CrZr2AsSe4 in P3m1
functional: r2SCAN+rVV10
energy of formation: -1.25 eV per atom

Bi2Mo2O7 in Fd-3m
functional: r2SCAN+rVV10
energy of formation: -1.74 eV per atom

ZrN in P63/mmc
functional: r2SCAN
energy of formation: -1.89 eV per atom
expt.: ZrN (fcc metal lattice, Fm-3m): formation enthalpy = -365.3 kJ/mol, or -1.893 eV/atom (298 K)

Au2GaSi2 in P2_1/m
functional: r2SCAN
energy of formation: -0.09 eV per atom

BN2Ti in Pmc2_1
functional: r2SCAN
energy of formation: -1.29 eV per atom

MgRu3Sb3 in Cm
functional: r2SCAN+rVV10
energy of formation: -0.19 eV per atom

Bi8Br18Sr21 in Fm-3m
functional: HSEsol
energy of formation: -1.81 eV per atom

AlLa2O4 in P6_3/mmc
functional: r2SCAN
energy of formation: -3.19 eV per atom

full-Heusler AlMn2Ti
functional: r2SCAN
energy of formation: -0.30 eV per atom

Ge3Se4 in C2/m
functional: r2SCAN+rVV10
energy of formation: -0.26 eV per atom

HfLa2O7Tc in C222_1
functional: r2SCAN
energy of formation: -3.06 eV per atom

Ag2GaIO6 in R3
functional: r2SCAN+rVV10
energy of formation: -0.76 eV per atom